Calculated properties

Crystal, Case, Functional, Remark, "Surface energy (mean of both faces, relative to the crystal and free NH3 and H2O at 0 K) [J/m²]", Energy relative to the bulk monoclinic (P21/c) phase and free NH3 and H2O at 0 K [meV per cation]
vacuum-separated Hf₀.₅Zr₀.₅O₂ (111) slab containing 5 cation planes and constructed from the nonpolar orthorhombic structure (space group Pbcn), "Miller indices referred to a 4.9 × 5.7 × 5.2 Å cell, alternating Hf and Zr planes, 2 O replaced by NH per 48 Å² cell on each surface", LDA on r²SCAN+rVV10 geometries, not checked against measurements; it may have no barrier to the lower form; only metastable, 2.25, 874.5